In the lab, MnAlGe (Cu2Sb type, P4/nmm) shows a saturation moment per atom of 0.567 μB. Within r²SCAN, MnAlGe in Pmmn (spins 90° spiral) is found to have a total magnetic moment per atom of 0.00 μB/atom.

Within r²SCAN, V5RuGe2 in P-4m2 (-2.4% uniaxial strain along [100]) is found to have a lattice parameter c of 4.781 angstrom, a mass per unit volume of 7.994 g/cm^3, a mean nearest-neighbour distance of 2.397 angstrom, a shortest center-to-vertex distance in the Ge coordination polyhedron of 2.576 angstrom, a longest Ge bond length in the first coordination shell of 2.704 angstrom and an avg. transverse strain ε_T of 0.594 %.